Simulation summary

We ran r2SCAN meta-GGA on orthorhombic Mg<sub>2</sub>N<sub>3</sub>Pa in #71 and found that its effective mass of electrons is 2.00 m_e.
We ran r²SCAN+rVV10 on monoclinic LuNiRbS<sub>3</sub> in #11 and found that its effective mass of electrons is 1.30 m_e.
We ran r2SCAN meta-GGA on monoclinic BaCu<sub>2</sub>O<sub>7</sub>SrTlY in #6 and found that its effective mass of electrons is 1.10 m_e.
When monoclinic wolframite-type CuO<sub>4</sub>W in #13 is calculated with r2SCAN meta-GGA, the effective mass of electrons is 3.40 m_e.
We ran r2SCAN meta-GGA on tetragonal Cu<sub>2</sub>La<sub>2</sub>O<sub>11</sub>Ra<sub>2</sub>Ti<sub>2</sub> in #123 and found that its effective mass of electrons is 0.95 m_e.
We ran r2SCAN meta-GGA on Sr3P4O13 in P-1 and found that its effective mass of electrons is 0.50 m_e.
When rhombohedral BrH<sub>2</sub>Y in #166 is calculated with r²SCAN+rVV10, the effective mass of electrons is 0.84 m_e.
We ran r2SCAN meta-GGA on orthorhombic CaO<sub>4</sub>Rh<sub>2</sub> in #62 and found that its effective mass of electrons is 1.10 m_e.
We ran r2SCAN meta-GGA on Ba3WO5Cl2 in Cmcm and found that its effective mass of electrons is 2.70 m_e.
We ran r2SCAN meta-GGA on rhombohedral K<sub>3</sub>O<sub>8</sub>Sc<sub>3</sub>Tc in #166 and found that its effective mass of electrons is 4.30 m_e.
We ran r²SCAN+rVV10 on Rb2BiNpTe4 in P2/m and found that its effective mass of electrons is 0.31 m_e.
When cubic Mg<sub>3</sub>Te<sub>4</sub>Zn in #215 is calculated with r²SCAN+rVV10, the effective mass of electrons is 0.24 m_e.
When monoclinic GeLi<sub>4</sub>O<sub>6</sub>Pd in #5 is calculated with r2SCAN meta-GGA, the effective mass of electrons is 3.80 m_e.
When BiMgIn2O6 in R3 is calculated with r2SCAN meta-GGA, the effective mass of electrons is 0.59 m_e.
We ran r²SCAN+rVV10 on rhombohedral Bi<sub>3</sub>K<sub>3</sub>S<sub>8</sub>U in #166 and found that its effective mass of electrons is 8.40 m_e.
When triclinic Cl<sub>8</sub>CsNpPb<sub>2</sub> in #2 is calculated with r²SCAN+rVV10, the effective mass of electrons is 0.93 m_e.
When cubic I<sub>2</sub>Se in #227 is calculated with r²SCAN+rVV10, the effective mass of electrons is 0.20 m_e.
We ran r2SCAN meta-GGA on monoclinic Bi<sub>2</sub>CaMn<sub>2</sub> in #11 and found that its effective mass of electrons is 0.93 m_e.
When monoclinic O<sub>12</sub>P<sub>2</sub>STi<sub>2</sub> in #9 is calculated with r2SCAN meta-GGA, the effective mass of electrons is 10.00 m_e.
We ran r2SCAN meta-GGA on triclinic BiCsCuF<sub>6</sub> in #1 and found that its effective mass of electrons is 14.00 m_e.
We ran r2SCAN meta-GGA on cubic NaO<sub>12</sub>Ra<sub>4</sub>Sb<sub>3</sub> in #229 and found that its effective mass of electrons is 0.35 m_e.
We ran r²SCAN+rVV10 on rhombohedral CdInSbSe in #160 and found that its effective mass of electrons is 0.05 m_e.
We ran r²SCAN+U on ZnMoF6 in C2/m and found that its effective mass of electrons is 14.00 m_e.
When TlPF6 in R-3 is calculated with r2SCAN meta-GGA, the effective mass of electrons is 0.75 m_e.